First-principles data

## amorphous hafnium-silicon-oxygen (16.7 at.% Hf, 16.7 at.% Si and 66.7 at.% O), Ta on the Hf site
HSE06 results
remark: this method missed its lab check; a learned potential made the glass
site-to-site standard deviation of the vertical transition level (0 → +1) relative to the valence band maximum: 0.51 eV
site-to-site standard deviation of the vertical transition level (-1 → 0) relative to the valence band maximum: 1.07 eV

## amorphous gallium-oxygen (40 at.% Ga and 60 at.% O), Sn on the Ga site
HSE06 results
remark: this method missed its lab check; a learned potential made the glass; often inside a band
site-to-site standard deviation of the vertical transition level (0 → -1) relative to the valence band maximum: 0.24 eV